a free-standing (001) film of 6 cation layers cut from monoclinic (P21/c) ZrO2, 2×1 cell, bare, doped with 2 La for Zr and 1 O vacancy per 54 Å² cell, dopants in the second cation layer by one-shot HSE06 on r²SCAN+rVV10 orbitals and geometries (remark: not checked against measurements; includes a lasting rearrangement of the host) -> energy of solution of lanthanum from hexagonal La$_{2}$O$_{3}$, forming monoclinic ZrO$_{2}$ -0.283 eV per La
Re on Cu's site in amorphous Cu50Zr50, mean over sites by PBEsol on r²SCAN geometries (remark: not checked against measurements; a learned potential made the glass; only 1 site gave a value; sites were chosen for an easy hop of the host's atom) -> energy gained on bringing a Cu vacancy from far away to a neighbouring site 0.22 eV